Simulation summary

| Crystal | Space group | Method | Lowest optical phonon at the zone centre (negative if imaginary) [cm⁻¹] |
|---|---|---|---|
| rhombohedral ordered GaP0.5Sb0.5 | #160 | PET-OMAD-S (machine-learned potential) | 56.50 |